| crystal | symmetry | system | functional | remark | result |
|---|---|---|---|---|---|
| amorphous HfO2 with 6.7 OH per 100 Å² of surface | - | methoxo(methyl)bis(methylcyclopentadienyl)hafnium adsorbed on a full inhibitor layer of trimethoxy(propyl)silane (bound by Si(nPr)(OMe)3 + H* → SiC5H13O2* + CH4O; 2.5 per nm²), less one molecule per cell,, 1.19 nm² cell | transition-state theory on optB88-vdW//r2SCAN+rVV10 | not checked against measurements; one patch of a glass that a learned potential made; with estimated vibrations | Arrhenius activation energy of molecular desorption (250 °C) 1.26 eV; log10 of the rate constant of molecular desorption in s⁻¹ (150 °C) 3.8; log10 of the rate constant of molecular desorption in s⁻¹ (250 °C) 6.6; log10 of the rate constant of molecular desorption in s⁻¹ (350 °C) 8.6 |
| appearance of F⁺ from gaseous CrOF3 under electron impact (co-products: CrOF2 + 2 e⁻) | - | - | ωB97M-V//ωB97X-D3(BJ) | not checked against measurements | thermochemical threshold energy at 0 K 20.83 eV |
| silicon | - | C_{Si}–Bi_{Si} pair, charge +1, C3v symmetry, local vibrational mode: the only one, 2-fold degenerate | r²SCAN | - | harmonic wavenumber 631 cm-1; harmonic wavenumber (64-site cell, one k-point) 632 cm-1; harmonic wavenumber (¹³C in place of ¹²C at the defect's C) 612 cm-1 |
| appearance of Cl⁺ from gaseous WF2Cl4 under electron impact (co-products: WF2Cl3 + 2 e⁻) | - | - | ωB97M-V//ωB97X-D3(BJ) | not checked against measurements | thermochemical threshold energy at 0 K 15.17 eV |
| gaseous TiCl(NH3)⁻ | - | triplet, anion of: amminechlorotitanium | ωB97X-D3(BJ) | - | Hirshfeld charge on the Ti atom -0.42 e; Hirshfeld charge on the Cl atom -0.44 e; Hirshfeld charge on the ammine ligand -0.14 e; Hirshfeld spin population on the Ti atom 2.21; Hirshfeld spin population on the Cl atom 0.04; Hirshfeld spin population on the ammine ligand -0.25 |
| InGaZnO4 | P2/m | vacancy of O, with its cations ordered, on the O site with 3 In + 1 Zn neighbours at a mean 2.12 Å, net spin 0 μB at charge +2 and 1 μB at charge +1, in a metastable form at charge +2 | HSE06 | one charge is never the lowest (negative U); such values missed their lab check | relaxation energy (charge +2, from the geometry of charge +1) 1.00 eV; Huang Rhys factor (charge +2, from the geometry of charge +1) 51; effective phonon energy (charge +2, along the +2/+1 configuration coordinate) 16 meV; effective phonon energy (charge +1, along the +2/+1 configuration coordinate) 15 meV; emission width at 0 K (hole capture at charge +1) 0.39 eV |
| substrate-free HfO2 film with a thickness of 6 cation layers, cut parallel to the (001) plane of the polar Pca21 crystal | - | polar axis c, 1×2 cell, with 2 × (OH⁻ added on the positive face and H⁺ added on the negative face), doped with 1 La for Hf and 1 interstitial H per 52 Å² cell, dopants in the outermost cation layer at the polarization's positive face | PBEsol on r2SCAN+rVV10 geometries | not checked against measurements; includes a lasting rearrangement of the host | solution energy (taking up hexagonal La2O3 and H2O and giving off monoclinic HfO2) -1.754 eV per La |
| gas-phase dissociation MoO2(NMe2) → MoO2 + NMe2 | - | - | CCSD(T)//ωB97X-D3(BJ) | not checked against measurements; some of this molecule's thresholds have a large triples correction | bond dissociation energy at 0 K 4.03 eV |
| Ru(dmbd)(CO)3 adsorbed on Ru(0001) precovered with 7.5 H per nm² | - | 1.59 nm² cell, dmbd: 2,3-dimethylbutadiene | RPBE//rev-vdW-DF2 | the same calculation in rev-vdW-DF2 missed its lab check on clean surfaces; a ligand is bound by another atom than usual | adsorption energy (negative if bound) -0.57 eV |
| beta-silicon nitride | - | Mg diffusing interstitially, path: the lowest for long-range travel along one line, charge +2 | HSE06 | not checked against measurements | lowest principal value of the saddle's elastic dipole less the ground state's orientation average (positive if it expands the crystal) -0.6 eV; middle principal value of the saddle's elastic dipole less the ground state's orientation average (positive if it expands the crystal) 0.5 eV; highest principal value of the saddle's elastic dipole less the ground state's orientation average (positive if it expands the crystal) 0.5 eV |
| hafnon (hafnium silicate) | - | H_{i}–V_{O} pair, in its lowest form at each charge | HSE06 | the supercell may bias an open shell's anisotropy; a doubtful electronic state; not checked against measurements | transition level above the valence band top at a hydrostatic volume change of -1.5% (-2/-3) 6.580 eV; transition level above the valence band top at a hydrostatic volume change of +1.5% (-2/-3) 6.450 eV; transition level above the valence band top at -2% biaxial strain in the (001) plane (-2/-3) 6.625 eV; transition level above the valence band top at +2% biaxial strain in the (001) plane (-2/-3) 6.389 eV; transition level above the valence band top at -1% strain under uniaxial stress along [100] in the most favourable orientation (-2/-3) 6.548 eV; transition level above the valence band top at +1% strain under uniaxial stress along [100] in the most favourable orientation (-2/-3) 6.492 eV |
| clean (110) surface of molybdenum | - | C atom (in C11H13Hf; bonded to H, 2 C and Hf; one of 9 alike) of reacted HfCp2Me2 (split into C11H13Hf (on Mo) and CH3 (on Mo)), coverage 0.89 per nm² | RPBE ΔSCF on r2SCAN+rVV10 geometries | its lab check passed, but had no case like this; other products may be lower | core-level C 1s binding energy (from the Fermi level, calibrated to one measured line) 284.72 eV |
| C | Fd-3m | Bi on C's site, charge +1, no free-carrier scattering, 1e20 defects/cm³, 300 K, relaxation-time approximation | HSE06 (partly with r2SCAN force constants) + T-matrix and Boltzmann transport | the same calculation in r2SCAN missed its lab check on dopants that give free carriers; from a small supercell, whose images affect the defect strongly | phonon frequency (below which 50% of the heat is carried) 14 THz; phonon mean free path (below which 50% of the heat is carried) 120 nm |
| clean Cu(100) surface after uptake of 15.8 Cl atoms/nm² | - | reaction Cl(g) → Cl(surface), 1.01 nm² cell | r2SCAN+rVV10 | this method missed its lab check; a rebuilt layer, which a real surface needn't reach | mean reaction energy (from zero up to this coverage) -2.96 eV |
| reaction between adsorbed CH and one oxygen adatom giving adsorbed OH and a carbon adatom on the (111) face of rhodium | - | - | rev-vdW-DF2 | this method missed its lab check | activation barrier from the separately adsorbed reactants 1.85 eV |
| gas-phase ion-pair process e⁻ + BCl2(OSiH3) → BCl2⁺ + SiH3O⁻ + e⁻ | - | - | B2GP-PLYP-D3(BJ)//ωB97X-D3(BJ) | not checked against measurements | thermochemical threshold energy at 0 K 10.52 eV |